Computed values

| formula | space group | system | theory | result |
|---|---|---|---|---|
| Ga$_{2}$NAs | Pm, monoclinic | - | r2SCAN+D3(BJ) | DOS near E$_{F}$ (about ±0.4 eV) 0.078 states/eV per atom |
| α-Nb$_{2}$C | Pnma, orthorhombic | point defect $\mathrm{Mn_{Nb}}$ (site 2 of 2), 1 in every 16 substituted | HISS | DOS near E$_{F}$ (about ±0.4 eV) 0.258 states/eV per atom; spin polarization ratio near the Fermi energy 7.02 %; total spin moment m$_{s}$ of the cell 2.495 μB; largest on-site spin moment 3.474 μB |
| Mg$_{2}$ScCu | C2/m, monoclinic | point defect $\mathrm{Li_{Mg}}$ (12-fold site), 1 in every 16 substituted | DFT (r2SCAN) | DOS near E$_{F}$ (about ±0.4 eV) 0.639 states/eV per atom |
| ScPdGa$_{4}$ | P2$_{1}$/m, monoclinic | neutral point defect $\mathrm{Pd_{Ga}}$ (6-fold site), simulation box of 24 atoms | hybrid DFT (HSE06) | DOS near E$_{F}$ (about ±0.4 eV) 0.270 states/eV per atom |
| Mn5Si3-type Zr$_{5}$Si$_{3}$ | P6$_{3}$/mcm, hexagonal | point defect $\mathrm{In_{Si}}$, 1 in every 12 substituted | DFT (r2SCAN) | DOS near E$_{F}$ (about ±0.4 eV) 0.489 states/eV per atom |
| AuIn$_{2}$ | Fm$\bar{3}$m, cubic | point defect $\mathrm{Sr_{In}}$, 1 in every 16 substituted | DFT (r2SCAN) | DOS near E$_{F}$ (about ±0.4 eV) 0.327 states/eV per atom |
| Au$_{4}$GeSb$_{3}$ | Pm$\bar{3}$m, cubic | - | rMS-RPBEl | DOS near E$_{F}$ (about ±0.4 eV) 0.453 states/eV per atom |
| Y3Zn2Al3 | Cmcm | neutral Y vacancy (next to 5 Al, 6 Y and 4 Zn), 48-atom cell | DFT (LDA) | DOS near E$_{F}$ (about ±0.4 eV) 0.671 states/eV per atom |
| Pd3Au2Al | C2/m | - | r2SCAN+SOC | DOS near E$_{F}$ (about ±0.4 eV) 0.285 states/eV per atom |
| AgCu$_{3}$In | P$\bar{1}$, triclinic | neutral point defect $\mathrm{V_{In}}$, simulation box of 30 atoms | DFT (r2SCAN) | DOS near E$_{F}$ (about ±0.4 eV) 0.310 states/eV per atom |
| Mg$_{2}$Ir$_{5}$B$_{2}$Ge | P4/mbm, tetragonal | point defect $\mathrm{Sb_{Ge}}$, 1 in every 4 substituted | hybrid DFT (HSE06) | DOS near E$_{F}$ (about ±0.4 eV) 0.112 states/eV per atom |
| Nb$_{5}$Si$_{3}$ | Fmmm, orthorhombic | point defect $\mathrm{Mg_{Nb}}$ (11-fold site), 1 in every 20 substituted | rev-vdW-DF2 | DOS near E$_{F}$ (about ±0.4 eV) 0.408 states/eV per atom |
| Hf$_{5}$Ge$_{3}$ | P6$_{3}$/mcm, hexagonal | point defect $\mathrm{Ta_{Hf}}$ (15-fold site), 1 in every 20 substituted | DFT (r2SCAN) | DOS near E$_{F}$ (about ±0.4 eV) 0.492 states/eV per atom |
| 1T-TiSe2 | P-3m1 | - | rVV10 | DOS near E$_{F}$ (about ±0.4 eV) 0.406 states/eV per atom |
| Zr$_{2}$CuSi$_{4}$ | Cmcm, orthorhombic | - | EV93 | DOS near E$_{F}$ (about ±0.4 eV) 0.279 states/eV per atom |
| Y4Rh | I-42d | - | WC | DOS near E$_{F}$ (about ±0.4 eV) 1.199 states/eV per atom |
| Sc$_{2}$Pd$_{2}$Ge$_{3}$ | Cmcm, orthorhombic | - | DFT (PBEsol) | DOS near E$_{F}$ (about ±0.4 eV) 0.451 states/eV per atom; G$_{VRH}$ 56.39 GPa; E$_{Hill}$ 146.9 GPa; Poisson's ratio (Voigt–Reuss–Hill average) 0.302; longitudinal sound speed in the polycrystalline material 5.267 km s⁻¹; isotropic aggregate V$_{S}$ 2.803 km s⁻¹ |
| Zr$_{7}$TaC$_{4}$N$_{4}$ | Pm, monoclinic | point defect $\mathrm{Hf_{Zr}}$ (site 5 of 7), 7.14% Hf doping | HISS | DOS near E$_{F}$ (about ±0.4 eV) 0.219 states/eV per atom |
| Hf$_{2}$Ir | I4/mcm, tetragonal | - | rev-vdW-DF2 | DOS near E$_{F}$ (about ±0.4 eV) 0.917 states/eV per atom |
| B2 CoAl | - | - | SG4 | DOS near E$_{F}$ (about ±0.4 eV) 0.498 states/eV per atom |
| Zr$_{3}$HfTi$_{2}$Pd$_{6}$ | Cmmm, orthorhombic | - | MS-PBEl | DOS near E$_{F}$ (about ±0.4 eV) 0.919 states/eV per atom |
| α-SnO | - | point defect $\mathrm{Ag_{Sn}}$, 1 in every 16 substituted | rVV10 | DOS near E$_{F}$ (about ±0.4 eV) 0.111 states/eV per atom |
| Ca$_{2}$YCu$_{4}$Ge$_{4}$ | C2/m, monoclinic | point defect $\mathrm{Hf_{Ca}}$, 1 in every 6 substituted | DFT (PBEsol) | DOS near E$_{F}$ (about ±0.4 eV) 0.355 states/eV per atom |
| Ba$_{3}$Ru$_{2}$ZnO$_{9}$ | P$\bar{3}$m1, trigonal | - | vdW-DF-C09 | DOS near E$_{F}$ (about ±0.4 eV) 0.620 states/eV per atom |